Simulation summary

Q: What does mTASK give for the (010) surface of LaAuS2 (space group C2/m) (11.5 Å film)?
A: The ionization energy is 4.90 eV.

Q: What does GGA-PBEsol give for the (110) face of tetragonal CuMoPt2 (space group #123) (thickness t = 7.8 Å)?
A: The density of states within about 0.2 eV of the Fermi level is 0.915 states/eV per atom.